DFT results

We ran r²SCAN on a (111)-oriented surface of BeTe [F-43m, No. 216] (outermost Be atom on one side of a stepped slab, thickness 19.6 Å, in-plane cell 8.01 Å × 8.01 Å, cell angle 60°) (remark: may depend on the slab's thickness) and found that its net Bader charge, the lower of its 2 different values is 1.50 e, its Bader partial charge QB (max. of 2 distinct values) is 1.53 e, its closest Be-Te contact is 2.324 Å and its closest Be–Be separation is 2.081 Å.
When a (111)-oriented surface of GaAs [F-43m, No. 216] (19.6 Å slab with stepped termination, surface cell a = 8.02 Å, b = 8.02 Å, γ = 60°, one of its two surfaces, As site at depth 1.27 Å from the outermost atom) is calculated with r²SCAN (remark: may depend on the slab's thickness), the net Bader charge is -0.74 e and the closest As-Ga contact is 2.482 Å.
We ran r²SCAN on the (111) surface of AlSb [F-43m] (21.4 Å slab, with a stepped cut in a cell of 8.73 × 8.73 Å at 60°, on one of the slab's two faces, for the Al atom 1.71 Å below the outermost atom) (remark: the clean faces are a reconstruction, which may need heat to form; may depend on the slab's thickness) and found that its net Bader charge is 1.66 e and its closest Al-Sb contact is 2.695 Å.
When the (111) surface of CuBe [Pm-3m] (15.4 Å slab, with a stepped cut in a cell of 3.78 × 6.54 Å, for the Cu atom 1.35 Å below the outermost atom) is calculated with r²SCAN, the net Bader charge is -1.84 e and the closest Cu-Be contact is 2.259 Å.
When a (001)-oriented surface of IrSi [Pnma, No. 62] (MnP-type structure, axes b < a < c, 18.8 Å slab, with a stepped cut in a cell of 5.54 × 6.50 Å, for the Ir atom 0.98 Å below the outermost atom) is calculated with r²SCAN (remark: r2SCAN probably overstates the clean faces' magnetism), the net Bader charge is -1.46 e and the closest Ir-Si contact is 2.354 Å.
We ran r²SCAN on the (211) surface of Nb [Im-3m] (16.2 Å slab, with a stepped cut in a cell of 2.86 × 9.34 Å, for the outermost Nb atom) (remark: r2SCAN probably overstates the clean faces' magnetism) and found that its net Bader charge is -0.15 e and its closest Nb–Nb separation is 2.677 Å.
When a (110)-oriented surface of SrO [Fm-3m, No. 225] (16.4 Å slab model cleaved along a stepped path, 5.16 Å by 7.30 Å cell, Sr atom 1.69 Å deeper than the atom nearest the vacuum) is calculated with r²SCAN, the net Bader charge is 1.52 e and the closest Sr-O contact is 2.384 Å.
We ran r²SCAN on a (001)-oriented surface of SiO₂ [P4₁2₁2, No. 92] (α-cristobalite structure, 20.7 Å slab, cut between atomic planes 0.79 Å apart, with O outermost on both sides, reconstructed in a cell of 4.97 × 9.94 Å, for the O atom 1.28 Å below the outermost atom) (remark: may depend on the slab's thickness; the slab may have begun to change phase, so it may depend on the thickness) and found that its net Bader charge is -1.63 e and its closest O-Si contact is 1.594 Å.
When a (101)-oriented surface of ZrAl₃ [I4/mmm, No. 139] (D023 structure, 15.6 Å slab, with a stepped cut in a cell of 8.00 × 9.06 Å at 77°, on one of the slab's two faces, for the outermost Al atom) is calculated with r²SCAN, the net Bader charge, the lower of its 2 different values is -0.37 e, the Bader partial charge QB (max. of 2 distinct values) is -0.19 e, the shortest Al-Al distance, lower of its 2 distinct values is 2.55 Å and the nearest-neighbor Al–Al bond length, maximum of 2 distinct values is 2.591 Å.